Computed values

hybrid DFT (HSE06) predicts that a substitutional Ge dopant paired with a lattice vacancy in diamond (C) (charge 0, spin 1, about D3d symmetry) (remark: such values missed their lab check; not corrected for spin contamination) has an axial ZFS DSS from the spin-spin interaction alone of 1213 MHz and an absolute value of the rhombic ZFS parameter E (spin-spin part) of 0.00 MHz.